- tetragonal LaPdMnGe2 (I-4m2), (110) in-plane biaxial strain of +2%, no out-of-plane cell relaxation: r²SCAN net magnetization 0.84 μB per atom
- TaPtGa (F-43m): PET-OMAD-S (machine-learned potential) formation energy -0.57 eV per atom
- YHSSe (P21/m): RS-DDH computed band-gap energy 2.83 eV
- tetragonal SrCd2SnSi (I4mm): BLYP cell volume per atom 28.3 A^3/atom
- fluorite-type CoSi2 (Fm-3m): AM05 DOS near EF (about ±0.2 eV) 0.343 states/eV per atom, average electron speed at the Fermi level 7.506 10⁵ m/s
- cubic MgZrIrMn (F-43m): HISS DOS near EF (about ±0.2 eV) 0.223 states/eV per atom, spin polarization near the Fermi level 100 %, isotropic shear modulus μ (Hill approximation) 65.29 GPa, Young's modulus (Voigt–Reuss–Hill average) 168.8 GPa, elastic tensor component C11 182.3 GPa, elastic tensor component C12 112.2 GPa
- Ti2TaCu3 (P2/m): MACE-MPA-0 (machine-learned potential) lowest q = 0 optical phonon frequency ν_opt (minus sign if imaginary) 72.79 1/cm
- orthorhombic Mg2Cd4S5Se (Pmm2): r²SCAN electron effective mass m* 0.27 mₑ